Computed values

At the DFT-r2SCAN level, magnesium-doped GaSb (F-43m) with a dopant concentration of 5.5×10²⁰ atoms/cm³ (3.12% of the gallium replaced) (neutral impurity centers of point symmetry -43m, periodically repeated, lattice vectors from the r2SCAN+rVV10 pristine crystal) (remark: not checked against measurements) shows a mean NN distance dNN of Mg of 2.719 Å, a shift of Mg away from its nominal lattice site of 0.00 Å and a ⟨dNN⟩ of the replaced atom in the pure host of 2.643 Å.